First-principles data

Crystal, Symmetry, Case, Functional, Remark, Result
surface reaction SiCl4_ad → SiCl3_ad + Cl_ad on Si-terminated Mo3Si(110) in the presence of 5.9 coadsorbed I per nm², -, surface cell area 1.35 nm², optB88-vdW//rev-vdW-DF2, "the same calculation in rev-vdW-DF2 missed its lab check on clean surfaces' barriers; the layer rearranges into a higher form than its reference, and a lower one may exist; DFT didn't follow the whole path; the clean surface's value is doubtful", "TS energy shift, covered minus clean surface, gas-referenced 2.48 eV"
bare Rh(111), -, "Cl atom (bonded to W; one of 2 alike) of intact adsorbed WCl6, coverage 1.01 per nm²", PBEsol ΔSCF on r²SCAN+rVV10 geometries, "its lab check passed, but had no case like this; at best metastable, as a reacted form is lower; a charge-transfer final state, so the main line may lie higher", BE(Cl 2p3/2) relative to the Fermi edge with single-line experimental calibration 197.59 eV
amorphous HfOF2, -, "ligand transfer F* + Si(CH3)4 → CH3* + SiF(CH3)3, which hands CH3 to a top Hf atom (originally bonded to 6 F), 1.39 nm² cell", rev-vdW-DF2//r²SCAN+rVV10, not checked against measurements; one site of one small amorphous model, "adsorption energy before reaction (negative if bound) -0.62 eV; ΔE (separated reactants → separated products) 0.76 eV; final-state energy before desorption, relative to the separated reactants 0.17 eV; desorption energy of the gaseous reaction product 0.59 eV"
the aqueous cleavage of the Hf-O bond of Hf(OSiH3)2(OH)-OSiH3 (a cluster model of a silicate of Hf) by HF2⁻, -, "3 further explicit waters, etchant at 1 mol/L, a path on which the metal first binds the new group", PBE0-D3(BJ)/SMD//B3LYP-D4, "this method missed its lab check; the metal has fewer neighbors than in many solids, so may react far more easily than its film; the metal may hold too few waters; ωB97M-V's barriers on metals are below measured ones; forms with a further bridge, which can be much lower, were left out", activation free energy at 25 °C (largest rise from the reactants or any earlier minimum) 58.2 kJ mol⁻¹; log10 of the per-bond transition state theory rate in s⁻¹ at 25 °C in 1 M etchant 2.6
amorphous As2Se3, -, "one NO molecule, at one cell's lowest site, centred 2.8 Å from the nearest atom of the undisturbed glass, closest contact N to Se 2.75 Å, at rest", r²SCAN+rVV10, a learned potential made the glass; the search can miss sites where the gas takes an electron or reacts, "highest harmonic normal-mode frequency of the gas species with the glass network fixed 1810 cm⁻¹; guest harm. vib. freq. (2nd highest, glass fixed) 260 cm⁻¹; harmonic wavenumber ν̃ of the 3rd highest guest mode in a rigid glass matrix 150 cm⁻¹; 4th highest harmonic vibrational wavenumber of the guest in the rigid glass 130 cm⁻¹; 5th highest harmonic vibrational wavenumber of the guest in the rigid glass 100 cm⁻¹; 6th highest harmonic vibrational wavenumber of the guest in the rigid glass 90 cm⁻¹"
F⁻-induced Ta–O bond scission in the Ta2O5 model cluster TaO(OH)2-OTaO(OH)2 in water, -, "no explicit water beyond the model, etchant concentration 1 mol·L⁻¹, initial binding of the new group at the metal", ωB97M-V/SMD//B3LYP-D4, "this method missed its lab check; the metal has fewer neighbors than in many solids, so may react far more easily than its film; the metal may hold too few waters; with so few waters the barrier may be far off; ωB97M-V's barriers on metals are below measured ones; forms with a further bridge, which can be much lower, were left out", "gas-phase ΔEel part of the activation Gibbs energy at 25 °C 80.6 kJ mol⁻¹; continuum solvation term of the activation Gibbs energy ΔG‡ at 25 °C 2.4 kJ mol⁻¹; zero-point vibrational energy (ZPVE) contribution to the Gibbs energy of activation at 25 °C -1.4 kJ mol⁻¹; ΔH‡_thermal (25 °C, excl. ZPE) -2.7 kJ mol⁻¹; contribution of the entropy of activation to ΔG‡ at 25 °C (−TΔS‡) 4.0 kJ mol⁻¹"
HfO2, Pca21, "Ti on Hf's site next to Zr on Hf's site, charge -1, spin 1/2, about C1 symmetry, nucleus: O with 1 Ti at 2.03 Å, 1 Hf at 2.11 Å and 1 Zr at 2.11 Å, 2.03 Å from the atom with the most spin", DD-PBE0 on HSE06 geometries, the electron may be partly the host's own, "isotropic ¹⁷O hyperfine constant A_iso 3.74 MHz; axial component of the ¹⁷O hyperfine tensor, (A∥ − A_iso)/2 -1.60 MHz; ¹⁷O quadrupole coupling constant 1.88 MHz; N↑ − N↓ in the atom's Voronoi cell 0.012 electrons"
zircon-type HfSiO4, -, "Cu_Hf, +1 charge state, S = 2, near-C1 symmetry", DD-PBE0 on HSE06 geometries, "a lower, rearranged state exists", total spin population on the Cu atoms 1.08 electrons; total spin population on the Hf atoms -0.02 electrons; total spin population on the O atoms 2.95 electrons; total spin population on the Si atoms -0.02 electrons
gaseous CF3OCF3, -, name: bis(trifluoromethyl) ether, G0W0@ωB97X-D3(BJ)//ωB97X-D3(BJ), -, "vertical ionization energy from occupied level 1 (counted from the HOMO, degenerate levels as one) 14.5 eV; vertical ionization energy from occupied level 2 (counted from the HOMO, degenerate levels as one) 15.6 eV; vertical ionization energy from occupied level 3 (counted from the HOMO, degenerate levels as one) 16.2 eV; vertical ionization energy from occupied level 4 (counted from the HOMO, degenerate levels as one) 16.6 eV; vertical ionization energy from occupied level 5 (counted from the HOMO, degenerate levels as one) 17.2 eV; vertical ionization energy from occupied level 6 (counted from the HOMO, degenerate levels as one) 18.0 eV"
α-Al2O3, No. 167, "(Hf_Al + H_i) complex, defect charge -1, electron spin 1/2, point symmetry ~C1", PBEsol on HSE06 geometries, -, total spin population on the Al atoms 0.13 electrons; total spin population on the H atoms 0.06 electrons; total spin population on the Hf atoms 0.47 electrons; total spin population on the O atoms 0.35 electrons
zircon-type ZrSiO4, -, "(F_O + Va_Si) complex, charge 0, spin 1/2, about Cs symmetry, nucleus: Zr with 8 O at 2.14 to 2.20 Å, 2.16 Å from the atom with the most spin", HSE06, -, ⁹¹Zr nuclear quadrupole coupling constant (NQCC) 1.41 MHz; quadrupole asymmetry parameter 0.77; N↑ − N↓ in the atom's Voronoi cell -0.018 electrons; site-projected net spin of s character (PAW sphere) -0.003 electrons; p-projected spin magnetization within the atom's PAW sphere -0.001 electrons; integrated d spin density inside the atomic PAW sphere -0.014 electrons
cleavage of the Si–Cl bond in the Si(SiH3)3–Cl cluster model of halogen-etched silicon by HF2⁻ in aqueous solution, -, "plus 2 explicit H2O, etchant conc. 1 M, proceeding associatively", ωB97M-V/SMD//B3LYP-D4, "this method missed its lab check; no saddle was found, so a constrained structure stands in for it", ΔG(isolated reactants → transition state 2) for cleavage of the Si–Cl bond at 25 °C -11.6 kJ mol⁻¹
rutile GeO2, P42/mnm, "vacancy of O next to interstitial H, charge +1, atom: O with 3 Ge at 1.79 to 1.88 Å, 3.9 Å from the defect", HSE06 ΔSCF on r²SCAN geometries, such values missed their lab check; the H fills the vacancy, O 1s binding energy shift with respect to the pristine bulk 0.80 eV
wurtzite GaN, -, "(Li_Ga + Mn_Ga) complex, charge 0, spin 1, about Cs symmetry, nucleus: Mn with 4 N at 1.71 to 1.84 Å, part of the defect and with the most spin", HSE06, -, N↑ − N↓ in the atom's Voronoi cell 2.192 electrons; site-projected net spin of s character (PAW sphere) 0.015 electrons; p-projected spin magnetization within the atom's PAW sphere -0.003 electrons; integrated d spin density inside the atomic PAW sphere 2.150 electrons
(2×1)-reconstructed Si(100) surface with each dimer atom capped by a single I, -, "etch step (*Si)2(*SiI)SiI + NH3(g) → (*Si)2(*SiI)Si(NH2) + HI(g) (NH3 replacing I), 1.18 nm² surface cell", r²SCAN+rVV10, not checked against measurements; includes the strain of a crowded layer, reactant adsorption energy (negative if bound) -0.15 eV; ΔE_rxn with reactants and products at infinite separation 0.23 eV; adsorbed product complex energy with respect to the isolated reactants -0.05 eV; energy required to desorb the volatile reaction product 0.28 eV
"O2 adsorbed on zinc-blende ZnS(110), with one H2S for each top Zn, a third of them split into SH and H", -, "coverage 0.82 per nm², reacted: split into OH2 (with H2 from the surface, on Zn) and O (on S), 1 O-O bond opened", rev-vdW-DF2//r²SCAN+rVV10, not checked against measurements; other products may be lower, adsorption energy of the reacted state relative to the gas-phase molecule (negative if exothermic) -2.92 eV
zinc-blende AlAs, No. 216, "(Si_Al + H_i) complex, charge 0, C3v symmetry, local vibrational mode: the 2nd highest of 2, a bend or wag of H across its bond to Si, 2-fold degenerate", HSE06 at r²SCAN's lattice, -, "harmonic vibrational frequency (64-site supercell, single k-point) 893 cm⁻¹"
Cu(111) (clean surface), -, "C atom (bonded to 3 H and C) of intact adsorbed BuPO3H2, 0.67 nm⁻² coverage", RPBE ΔSCF on r²SCAN+rVV10 geometries, "its lab check passed, but had no case like this", BE(C 1s) relative to the Fermi edge with single-line experimental calibration 284.59 eV
gaseous Mo(NtBu)2Br2, -, name: dibromobis(tert-butylimido)molybdenum, G0W0@ωB97X-D3(BJ)//ωB97X-D3(BJ), not checked against measurements, "vertical ionization energy from occupied level 7 (counted from the HOMO, degenerate levels as one) 11.7 eV; vertical ionization energy from occupied level 8 (counted from the HOMO, degenerate levels as one) 11.9 eV; vertical ionization energy from occupied level 9 (counted from the HOMO, degenerate levels as one) 12.0 eV; vertical ionization energy from occupied level 10 (counted from the HOMO, degenerate levels as one) 12.3 eV; vertical ionization energy from occupied level 11 (counted from the HOMO, degenerate levels as one) 12.7 eV; vertical ionization energy from occupied level 12 (counted from the HOMO, degenerate levels as one) 13.3 eV"
"amorphous SiO2 of ordinary density, built by bond switching", -, "reaction Si-O + HCl → Si-Cl + H-O of one molecule with one Si-O bond, at one 1.63 Å bond picked for a low product, with the attacked Si bonded to 4 O, and the leaving O to 2 Si at an angle of 130° to the bond", r²SCAN+rVV10, the glass is a bond-switching model, "computed HOMO–LUMO gap at Γ of the initial molecule-free cell 6.28 eV; computed band gap Eg of the simulation cell (Γ point, pre-reactive complex) 5.92 eV; computed zone-center band gap of the transition-state supercell 5.25 eV; computed Eg (supercell, Γ, product state) 6.19 eV"
surface step MoO2Cl2* + B* → MoO2Cl* + BCl* on an Mo(110) slab carrying 23.2 preadsorbed B atoms per nm², -, surface cell area 1.12 nm², harmonic transition-state theory on r²SCAN+rVV10//rev-vdW-DF2, "the same calculation in rev-vdW-DF2 missed its lab check on clean surfaces' barriers; the barrier may be far too high, as the path may not begin at the reactant's lowest pose; may be too fast, as any rise to the separated fragments isn't counted", "log10(kf/s⁻¹) at 200 °C, per site at unit coverages 0.2; log10(kf/s⁻¹) at 300 °C, per site at unit coverages 2.3; log10(kf/s⁻¹) at 400 °C, per site at unit coverages 3.9"
vanadium silicide (VSi2), No. 180, "suspended (0001)-oriented film, 1.48 nm in thickness,, number of atomic layers N = 7", r2SCAN, "not checked against measurements; magnetic here, unlike the bulk, perhaps spuriously", excess energy with respect to bulk at 0 K 0.221 eV atom⁻¹; effective surface energy γ_eff at 0 K (excess energy per nominal area) 2.09 J/m^2
gaseous BBr3, -, name: boron tribromide, binary-encounter-Bethe (BEB) theory on Hartree-Fock orbitals with an ωB97M-V threshold, this method missed its lab check, maximum total electron ionization cross section σ_max 12.9 Å²
"GaAs(110), with one OH on each top Ga and one H on each top As", -, "band of the bend of OH bonded to Ga (mixed with the rock of CH3 bonded to Si; the lower in wavenumber of 2 such; 2 modes per cell) at the reacting site after the step O-H* + SiMe3(NMe2) → O-SiMe3* + HNMe2, 1.4 nm² cell", r²SCAN+rVV10, not checked against measurements; the product may have lower forms, infrared band strength per cell for out-of-plane polarisation 5.4 km/mol